DFT results

Crystal  Symmetry  System  Functional  Remark  Result  experiment
Sc2TiVO6  R3  -  PET-OMat-S+D3(BJ) (machine-learned potential)  not the ground state  bulk modulus B0 174 GPa  -
B2 cobalt aluminide  -  -  EAM (force field)  -  bulk modulus B0 131 GPa  bulk modulus = 162 GPa (CsCl type)
HfNbMnCo  F-43m  (110) surface, 8.7 Å film  optB88-vdW  -  magnetization M 0.39 μB per atom  -
Al2BP2As  P3m1  (11-20) facet, 9.2-Å-thick slab  PBEsol  -  surface energy σ 0.85 J m-2  -
La2PtSe  P63/mmc  -  PBEsol  without LO-TO splitting  highest-frequency Γ mode without LO–TO splitting 158 1/cm  -
Pb2Sn2SeTe3  P1  Cl_Se defect, 1 out of 4  PBEsol  -  theoretical electronic gap between occupied and empty levels 0.000 eV  -
Ga2B3P5  Imm2  v_B^× defect (site 2 of 2), 30-site supercell, all Δμ = 0 relative to the elemental phases  PBEsol  -  ΔEf 2.87 eV  -
Pt4Se3SO16  Imm2  -  mBEEF  doubtful: it includes the strain energy of another functional's geometry  ΔH_mix relative to PtSeO4 (Cmcm) and PtSO4 (Cmcm) 1.001 meV per atom  -
Ca5Pd2  P-1  Ti_Ca defect (4-fold site), 1 out of 20  optB88-vdW  doubtful: it includes the strain energy of another functional's geometry  substitution energy 1.44 eV  -
Zr3Sn  Cmcm  (001) facet, 7.7-Å-thick slab  r²SCAN  -  surface energy σ 1.57 J m-2  -
Zr4CoPt  P4/mcc  (101) facet, 4.1-Å-thick slab  HSE03  -  theoretical band gap 0.00 eV  -
Ag2SiS3  Cmc21  -  PBEsol  -  theoretical max. energy gap near EF 1.103 eV; theoretical electronic gap between occupied and empty levels 1.103 eV  -